Computed values

r2SCAN shifted to the HSE06 gap gives CsAlH2 in Cmcm a refractive index na at 589 nm of 2.05, a refractive index nb at 589 nm of 2.07 and a n (E ∥ c, λ = 589 nm) of 2.74.

r2SCAN+rVV10 shifted to the HSE06 gap predicts that C8H7IO2Ru in P-1 has a long-wavelength refractive index of 1.90, an ε∞ of 3.63, a refractive index at a wavelength of 589 nm of 1.96, a birefringence in the long-wavelength limit of 0.142, a birefringence at 589 nm of 0.174 and a Vd of 22.

r2SCAN+rVV10 gives KSrAs in Pnma a K 3p PDOS per atom integrated over occupied states of 6.0, an occupied K 3p band centre relative to the VBM of -14.28 eV, an As 4s PDOS per atom integrated over occupied states of 1.8, an occupied As 4s band centre relative to the VBM of -8.57 eV, an As 4p PDOS per atom integrated over occupied states of 4.9 and an occupied As 4p band centre relative to the VBM of -0.49 eV.

r2SCAN+rVV10 gives tetragonal CoSe an EFG tensor eigenvalue Vzz for Co of 2.48 ×10²¹ V/m², an asymmetry parameter of the electric field gradient at Co of 0.33, a Co NQCC (absolute value) of 25.2 MHz, a highest Co NQR frequency of 5.34 MHz, an EFG tensor eigenvalue Vzz for Se of -6.74 ×10²¹ V/m² and an asymmetry parameter of the electric field gradient at Se of 0.08.

HSE06 gives Ca3Ce2ThAs6 in C2/m a computed direct band gap of 1.16 eV, a computed Eg^SOC of 0.88 eV and a computed spin-orbit-corrected direct band-gap energy of 0.98 eV.

r²SCAN gives Sc4Pt3 in R-3 an ε2^inter(0.5 eV) of 100, an ε2^inter(0.75 eV) of 56, an ε2^inter(1 eV) of 41, an ε2^inter(1.25 eV) of 33, an ε2^inter(1.5 eV) of 26 and an ε2^inter(2 eV) of 12.

HSE06 gives ordered Rb1.5K0.5PdAs in Pm a computed energy band gap of 0.0 eV.

r2SCAN+U gives NiAl2O4 in Cm a shortest Al–O bond length of 1.77 Å and a shortest Ni–O bond length of 1.93 Å.